First-principles data

Within HSE06 on r2SCAN geometries, an H atom (neighbours In at 1.80 Å (which has 4 O), In at 2.29 Å (5 O); nearest O at 2.64 and 2.67 Å) at an O vacancy holding two H (charge +2; as one H on metal and a hydroxyl; the missing O was bonded to 2 In, 1 Ga and 1 Zn; nearest metals In at 1.6 Å, Ga at 2.4 Å, In at 2.5 Å, Zn at 2.8 Å and In at 3.7 Å) in amorphous 4:1:1 indium-gallium-zinc oxide (remark: such values missed their lab check, which had only other elements; a learned potential made the glass) is found to have a C_Q(²H) of 0.051 MHz and an asymmetry parameter of the nuclear quadrupole interaction of 0.19.